r2SCAN's bands and phonons, by Fröhlich's formula gives orthorhombic MgGeN2 a Fröhlich coupling α of the more strongly coupled carrier, with r2SCAN's phonons of 1.4. r2SCAN's bands and phonons, by Fröhlich's formula gives CsYCdSe3 (Cmcm, No. 63) a Fröhlich coupling α of the more strongly coupled carrier, with r2SCAN's phonons of 2.4.